{"compound": "clean anatase TiO2(101) surface", "system": "Al atom (bonded to O and 2 C, and to O of the surface) of intact adsorbed AlMe2(OiPr), areal coverage of 0.86 per square nanometer", "method": "r2SCAN+rVV10", "Al-O bond distance [Å]": 1.88, "minimum Al–C bond length [Å]": 1.96, "largest bond length d(Al–C) [Å]": 1.98, "r(Al_ads–O_surf) [Å]": 1.86, "perpendicular height above the outermost heavy atom of the adsorbate-free substrate [Å]": 1.5}
{"compound": "NH2- and H-passivated Si(100)-2×1 (one of each per dimer, NH2 lining one side of the row and H the other)", "system": "Al atom (bonded to O and 2 C, and to N of the surface) of intact adsorbed AlMe2(OiPr), areal coverage of 0.85 per square nanometer", "method": "r2SCAN+rVV10", "Al-O bond distance [Å]": 1.76, "Al-C bond distance [Å]": 1.97, "r(Al_ads–N_surf) [Å]": 2.02, "perpendicular height above the outermost heavy atom of the adsorbate-free substrate [Å]": 1.7}